Simulation summary

DFT-r2SCAN run on MnCr2S4 [C2/m, No. 12] finished: bulk modulus K = 71 GPa
PET-OMat, harmonic, on a structure that the potential relaxed and DFT didn't run on Ba3FeTiN4 [C2/c, No. 15] finished: lowest Γ-point optical phonon frequency from a machine-learned potential (negative if imaginary) = 27 1/cm, highest zone-centre mode wavenumber from an ML force field neglecting LO/TO splitting = 821 1/cm, MLIP-predicted frequency of the softest cell-doubling mode (negative for an unstable mode) = 14 1/cm, largest imaginary phonon frequency from a machine-learning potential (given as negative, 0 if none) = 0 1/cm, highest phonon frequency from a machine-learned interatomic potential = 822 1/cm, average vibrational frequency calculated with a machine-learned force field = 271 1/cm